First-principles data

Within DFT (r2SCAN), LiSiBO4 (space group No. 7) is found to have a highest piezoelectric coupling k² for thickness-shear vibration of 3.7 %, a highest e31,f of a substrate-clamped film of 0.39 C m⁻² and a maximum piezoelectric energy-harvesting FOM (e31,f)²/(ε_0ε_r) of 2.9 GPa.